Computed values

Ni$_{2}$Cu$_{7}$Sn$_{3}$ (P3m1, #156); PBEsol; density of states N(E) averaged over approximately E$_{F}$ ± 0.4 eV 0.318 states/eV per atom
monoclinic molybdenum ditelluride, +1.12% [001]/[010] shear strain; rev-vdW-DF2; density of states N(E) averaged over approximately E$_{F}$ ± 0.4 eV 0.377 states/eV per atom; strain energy per atom 0.265 meV/atom; tangential stress 0.300 GPa
MoSn$_{2}$ (Fddd, #70); SG4; density of states N(E) averaged over approximately E$_{F}$ ± 0.4 eV 0.512 states/eV per atom
MgCdY$_{6}$Si$_{4}$ (P4/mmm, #123); PBEsol; density of states N(E) averaged over approximately E$_{F}$ ± 0.4 eV 0.832 states/eV per atom
TaNb6WC4 (P3m1), -1% biaxial strain in the (0001) plane; PBEsol; density of states N(E) averaged over approximately E$_{F}$ ± 0.4 eV 0.438 states/eV per atom; strain energy per atom 4.575 meV/atom; mean in-plane normal stress in the tension-positive convention -5.553 GPa
La8P4Se2S (C2/m), -2.4% uniaxial strain along [010]; r²SCAN; density of states N(E) averaged over approximately E$_{F}$ ± 0.4 eV 0.542 states/eV per atom; strain energy per atom 8.324 meV/atom; tension-positive uniaxial stress -3.960 GPa
Ni$_{6}$CuAgGa$_{4}$ (I4/mmm, #139), +1% biaxial strain parallel to (100); HSE06; density of states N(E) averaged over approximately E$_{F}$ ± 0.4 eV 0.328 states/eV per atom; strain energy per atom 2.035 meV/atom; mean in-plane normal stress in the tension-positive convention 2.468 GPa
SnGeC10 (P3m1); HSE06; density of states N(E) averaged over approximately E$_{F}$ ± 0.4 eV 0.103 states/eV per atom
VPt$_{3}$Se$_{6}$Te$_{2}$ (P3m1, #156); r2SCAN+D3(BJ) (remark: doubtful: the cells may differ in a second way, such as a distortion that only some of them made, so their differences needn't come from the stated change); density of states N(E) averaged over approximately E$_{F}$ ± 0.4 eV 0.397 states/eV per atom
W$_{2}$Pt$_{2}$AlCu (P2$_{1}$/m, #11), -2% biaxial strain parallel to (001); BLYP; density of states N(E) averaged over approximately E$_{F}$ ± 0.4 eV 0.493 states/eV per atom
ZrV$_{2}$WN$_{2}$ (P2$_{1}$/m, #11); r²SCAN; density of states N(E) averaged over approximately E$_{F}$ ± 0.4 eV 0.465 states/eV per atom; energy relative to the P4mm ordering -93.77 meV/atom
Ti$_{2}$PtAl$_{3}$ (P6$_{3}$/mmc, #194), under biaxial strain of +3% in the (0001) plane, other dimensions fixed; PBEsol; density of states N(E) averaged over approximately E$_{F}$ ± 0.4 eV 0.923 states/eV per atom; degree of spin polarisation around E$_{F}$ -8.29 %; highest spin moment of any atom 0.431 μB; mean in-plane normal stress in the tension-positive convention 8.143 GPa